Computed values

crystal  space group  case  method  remark  dilatation ΔV/V [%]
NiCuAl3  P3m1  at 10 GPa  DFT-PBEsol  -  -6.500
AuCo4In3  P-6m2  at 5 GPa  DFT-PBEsol  -  -4.498
Al2B4N5As  P3m1  at 6 GPa  PBE+D3(BJ)  -  -9.448
LuYAl2O6  R32  at 6 GPa  DFT-r2SCAN  -  -2.609
KNa3Ga6  I4mm  at 3 GPa  DFT-r2SCAN  -  -7.903
RuCoSi4  R-3m  at 6 GPa  DFT-PBEsol  -  -2.961
K3NaCrCl6  R-3m  at 2 GPa  DFT-r2SCAN  -  -9.150
SrFeNO2  P4/mmm  at 5 GPa  DFT-PBEsol  -  -2.933
cuprite (Cu2O)  -  at 6 GPa  DFT-PBEsol  doubtful  -4.095
SiSn  I-4m2  at 6 GPa  DFT-r2SCAN  -  -6.937
MgGeO2  P4mm  at 1.5 GPa  rev-vdW-DF2  -  -5.657
NdOI  P4/nmm  at 4 GPa  PBE+D3(BJ)  -  -10.46